Bi4AuTe3 [R-3m, #166] by r²SCAN+D4 => area-averaged γ of the equilibrium crystal shape (ECS) 0.37 J m⁻², Wulff area fraction of the main facet family 40 %, particle flatness (Wulff model) 1.73, elongation of the equilibrium morphology 1, Wulff crystal sphericity 0.87, formation energy at a particle size of 5 nm -0.055 eV/atom
Ni3GeN [Cmcm, #63] by PBEsol => magnetization M 0.00 μB per atom
SnGe2S5 [I41md, #109] by r²SCAN+rVV10 => calculated density 3.58 g/cm³, decomposition energy (negative if stable) 25 meV/atom, cohesive energy per atom 3.78 eV/atom
LBO (LiB3O5) [Pna21] by r2SCAN => E_form -2.59 eV/atom; vs observed: formation enthalpy = -2335.9 kJ/mol (orthorhombic, 298 K)
Pb7PdAl16Se16S16 [C2, #5] by HSEsol => E_form -0.97 eV/atom
rhombohedral double perovskite Ba2BiSbO6 (01-12) surface by G0W0 from r²SCAN, with the vacuum from r²SCAN => G0W0 ionization potential 4.78 eV, EA (G0W0) 1.50 eV
MgThN2 [Imma, #74] by r2SCAN => average volume per atom 15.4 Å^3/atom
Cu6Ge5O14(CO4) [P-1] by r²SCAN+U => largest atomic magnetic moment 0.70 Bohr magnetons, magnetization 0.00 T, magnetic energy difference ΔE = E_other − E_FM (lowest-energy other order) -27 meV per magnetic atom
CdZn2Cl5 [C2/m, #12] by r²SCAN+rVV10 => average volume per atom 24.3 Å^3/atom
IrAsSe [P213, #198] by r2SCAN => E_form -0.61 eV/atom
LuCoScSbI2 [R3m, #160] by r²SCAN+rVV10 => average volume per atom 27.6 Å^3/atom
ZnSnF6 [R-3, #148] by TASK => theoretical E_gap 6.00 eV
Gd4Fe3O12 [P-1] by r2SCAN => theoretical E_gap 0.69 eV
Cs4Li4CrMo3O16 (100) surface [P-43m, #215], non-spin-polarized by r²SCAN+rVV10 => specific surface energy 0.42 J m⁻²
Sn2SF2 [I4/mmm, #139] by r²SCAN+rVV10 => average volume per atom 18.0 Å^3/atom
CsAgHfS3 [Cmcm, #63] by HSE06 => E_form -1.28 eV/atom